Computed values

* SnGe2SiSe4S4 in #3: HSE06 hybrid DFT Debye temperature ΘD from the average sound velocity 205.7 K
* ordered ScSe0.8S0.2 in #71: DFT (PBEsol) Debye temperature ΘD from the average sound velocity 377.0 K
* Al3InP3As in #6: GFN1-xTB (tight binding) Debye temperature ΘD from the average sound velocity 345.5 K
* Ga5NAs4 in #44: PET-OMAD-S (machine-learned potential) Debye temperature ΘD from the average sound velocity 340.4 K
* BaZn2AlGa4 in Immm: PET-MAD-S 1.6 (machine-learned potential) Debye temperature ΘD from the average sound velocity 264.8 K
* Y6CoCu5 in Immm: DFT (PBEsol) Debye temperature ΘD from the average sound velocity 297.2 K
* Zr2HfNaO6 in #8: SevenNet-0 (machine-learned potential) Debye temperature ΘD from the average sound velocity 371.8 K